Simulation summary

When SrZnSi in P63/mmc is calculated with r2SCAN, the heat of formation is -0.52 eV per atom. We ran OFR2 on trigonal S3TeVZr in P3m1 (remark: doubtful: it includes the strain energy of another functional's geometry) and found that its heat of formation is -1.19 eV per atom. We ran rVV10 on hexagonal FrInTe2 in P63/mmc and found that its heat of formation is -0.56 eV per atom. When trigonal Ba2O6Os in P-3m1 is calculated with SevenNet-l3i5+D3(BJ) (machine-learned potential), the heat of formation is -1.92 eV per atom.